{"formula": "copper", "sg": "Fm3̄m, #225", "case": "Rh_Cu + N_i defect complex, 4.07 Å pair in a 108-site cell, 1 host atom common to both first shells, N–Cu coordination number 6", "xc": "r2SCAN", "nearest N–Cu separation [Å]": 1.91}